First-principles data

Task: estimate the r²SCAN+rVV10 result for the reaction Al-O + HF → Al-F + H-O of one molecule with one Al-O bond in glassy LaAlO3 (at one 1.76 Å bond picked for a low transition state, with the attacked Al bonded to 4 O, and the leaving O to 1 Al and 3 La at angles of 84°, 123° and 131° to the bond, in the product) (remark: a learned potential made the glass; other bonds change too; the molecule falls apart with no barrier; the attacked bond doesn't fully break).
Answer: Bader charge of the attacked Al 2.50 e, Bader charge of the leaving O -1.49 e, Bader charge of the molecule's F -0.86 e and Bader charge of the transferred H 0.63 e